DFT results

When C at the (20-21)[1-210] symmetric tilt grain boundary in hcp Ru (interstitial, 4.18 solute atoms per nm²) is calculated with r²SCAN, the minimum C-Ru internuclear distance is 2.05 angstrom, the C solute Bader net charge is -0.81 e and the change in grain boundary normal expansion with respect to the clean boundary is 0.17 angstrom.